monoclinic ordered Tl₂In₁.₅Ga₀.₅C₃ in Pm
functional: OFR2
density of states N(E) averaged over approximately EF ± 0.4 eV: 0.147 states/eV per atom

cubic Nb₃W₅ in Im3̄m, neutral carbon in an interstitial position (Cᵢ), 32-atom cell
functional: OFR2
density of states N(E) averaged over approximately EF ± 0.4 eV: 0.498 states/eV per atom

tetragonal V₃B₂ in P4/mbm, vanadium-site nickel (Ni_{V}) (12-fold site), 16.7% Ni
functional: DFT (r2SCAN)
density of states N(E) averaged over approximately EF ± 0.4 eV: 0.575 states/eV per atom

tetragonal CaMnFeSi₂ in I4̄m2, silicon-site germanium (Ge_{Si}), 10% Ge
functional: hybrid DFT (HSE06)
density of states N(E) averaged over approximately EF ± 0.4 eV: 0.340 states/eV per atom
spin polarization near EF: -18.47 %
net spin magnetization integrated over the cell: 34.97 μ_B
maximum spin magnetic moment on a single atom: 4.054 μ_B

Y2ScGa2 in P4/mbm, neutral Sc vacancy, 30-atom cell
functional: DFT (PBEsol)
density of states N(E) averaged over approximately EF ± 0.4 eV: 1.014 states/eV per atom

monoclinic Sc₂Mn₃Zn₃Cd in Cm
functional: hybrid DFT (HSE06)
remark: doubtful: the cell isn't fully relaxed
density of states N(E) averaged over approximately EF ± 0.4 eV: 0.420 states/eV per atom
ΔE_mix vs. Fmmm Sc₂Mn₃Zn₄ and Fmmm Sc₂Mn₃Cd₄: 176.9 meV/atom

Ca2YCu2 in P4/mbm, neutral O interstitial, 30-atom cell
functional: DFT (r2SCAN)
density of states N(E) averaged over approximately EF ± 0.4 eV: 0.643 states/eV per atom

tetragonal RuPt₂CuAl₂ in P4̄m2, neutral copper vacancy (V_{Cu}), 24-atom cell
functional: DFT (r2SCAN)
density of states N(E) averaged over approximately EF ± 0.4 eV: 0.681 states/eV per atom

rhombohedral Rh₃S₈ in R3̄, sulfur-site selenium (Se_{S}) (4-fold site), 1 in 24
functional: DFT (PBEsol)
density of states N(E) averaged over approximately EF ± 0.4 eV: 0.346 states/eV per atom

tetragonal Cu₂InMnSe₄ in I4̄2m, manganese-site nickel (Ni_{Mn}), 1 in 4
functional: r2SCAN+rVV10
density of states N(E) averaged over approximately EF ± 0.4 eV: 0.439 states/eV per atom
spin polarization near EF: 29.83 %
net spin magnetization integrated over the cell: 14.85 μ_B
maximum spin magnetic moment on a single atom: 4.275 μ_B

hexagonal Mg₁₄YMn in P6̄m2, neutral manganese antisite on the magnesium site (Mn_{Mg}) (next to 12 Mg), 32-atom cell
functional: BEEF-vdW
density of states N(E) averaged over approximately EF ± 0.4 eV: 0.595 states/eV per atom
spin polarization near EF: -19.31 %
net spin magnetization integrated over the cell: 12.1 μ_B
maximum spin magnetic moment on a single atom: 3.897 μ_B

orthorhombic Mg₂Au₃Ag₃ in Immm
functional: DFT (PBEsol)
density of states N(E) averaged over approximately EF ± 0.4 eV: 0.281 states/eV per atom

orthorhombic VMo₂ in Cmcm, neutral molybdenum antisite on the vanadium site (Mo_{V}), 36-atom cell
functional: r2SCAN+SOC
density of states N(E) averaged over approximately EF ± 0.4 eV: 0.552 states/eV per atom

In5Sn2 in C2/m
functional: HSE03
density of states N(E) averaged over approximately EF ± 0.4 eV: 0.453 states/eV per atom

tetragonal NbV₅Mo₂ in I4/mmm, neutral vanadium vacancy (Vac_{V}) (next to 8 V), 32-atom cell
functional: DFT (PBEsol)
density of states N(E) averaged over approximately EF ± 0.4 eV: 1.255 states/eV per atom

monoclinic TiAl₇ in C2/m, neutral aluminum vacancy (V_{Al}) (site 4 of 4), 32-atom cell
functional: DFT (r2SCAN)
density of states N(E) averaged over approximately EF ± 0.4 eV: 0.486 states/eV per atom

rhombohedral Ca₄HfNb₃N₈ in R3̄m, neutral hydrogen in an interstitial position (Hᵢ), 32-atom cell
functional: r2SCAN+SOC
density of states N(E) averaged over approximately EF ± 0.4 eV: 0.262 states/eV per atom

InSb-IV in Cmcm, Na substituting for In (site 1 of 2), 1 in 12
functional: hybrid DFT (HSE06)
remark: doubtful
density of states N(E) averaged over approximately EF ± 0.4 eV: 0.304 states/eV per atom

monoclinic Hf₃S₄Te₂ in C2/m
functional: r2SCAN+rVV10
remark: doubtful: the average over energy may be far from the value at the Fermi level itself, and can even change the other way
density of states N(E) averaged over approximately EF ± 0.4 eV: 0.135 states/eV per atom

tetragonal Ti₂FePt₂CuAl₂ in P4̄m2, copper-site silver (Ag_{Cu}), 1 in 4
functional: r2SCAN+rVV10
density of states N(E) averaged over approximately EF ± 0.4 eV: 0.473 states/eV per atom
spin polarization near EF: 9.71 %
net spin magnetization integrated over the cell: 7.056 μ_B
maximum spin magnetic moment on a single atom: 2.141 μ_B

Mg3RuZn8 in P3m1, neutral Mg vacancy (next to 4 Mg and 12 Zn), 36-atom cell
functional: DFT (PBEsol)
density of states N(E) averaged over approximately EF ± 0.4 eV: 0.277 states/eV per atom

WFePd6 in P4/mmm
functional: TM
density of states N(E) averaged over approximately EF ± 0.4 eV: 0.805 states/eV per atom
spin polarization near EF: -41.15 %
maximum spin magnetic moment on a single atom: 3.297 μ_B

tetragonal Y₃Pd₁₂Bi in P4/mmm, neutral yttrium self-interstitial (Yᵢ), 32-atom cell
functional: hybrid DFT (HSE06)
density of states N(E) averaged over approximately EF ± 0.4 eV: 0.209 states/eV per atom

A15 Nb₃Si, niobium-site rhenium (Re_{Nb}), 1 in 24
functional: r2SCAN+rVV10
density of states N(E) averaged over approximately EF ± 0.4 eV: 0.939 states/eV per atom

La2Pt4AlSi3 in C222
functional: BLYP
density of states N(E) averaged over approximately EF ± 0.4 eV: 0.551 states/eV per atom

tetragonal Mg₄La₅Ag in P4/mmm, silver-site lithium (Li_{Ag}), 1 in 4
functional: DFT (PBEsol)
density of states N(E) averaged over approximately EF ± 0.4 eV: 1.030 states/eV per atom

monoclinic Hf₂ZrC₃ in C2/m, neutral zirconium vacancy (V_{Zr}), 24-atom cell
functional: hybrid DFT (HSE06)
density of states N(E) averaged over approximately EF ± 0.4 eV: 0.271 states/eV per atom

orthorhombic SrPd₄Si in Pmma, neutral palladium vacancy (V_{Pd}) (site 1 of 3), 24-atom cell
functional: DFT (r2SCAN)
density of states N(E) averaged over approximately EF ± 0.4 eV: 0.330 states/eV per atom

orthorhombic NbCoAl in Amm2
functional: DFT (r2SCAN)
density of states N(E) averaged over approximately EF ± 0.4 eV: 0.882 states/eV per atom

trigonal TaSnS₃Se in P3m1, sulfur-site phosphorus (P_{S}) (site 2 of 3), 1 in 12
functional: r2SCAN-L
density of states N(E) averaged over approximately EF ± 0.4 eV: 0.390 states/eV per atom

tetragonal SrCuGaSi₂ in I4̄m2
functional: hybrid DFT (HSE06)
density of states N(E) averaged over approximately EF ± 0.4 eV: 0.151 states/eV per atom

monoclinic SrLa₃Al₈ in Cm, neutral lanthanum self-interstitial (Laᵢ), 36-atom cell
functional: DFT (r2SCAN)
density of states N(E) averaged over approximately EF ± 0.4 eV: 0.494 states/eV per atom